DFT results

We ran r2SCAN+rVV10 on Ba3Pd (No. 44) and found that its net spin moment is 0.0 Bohr magnetons per atom.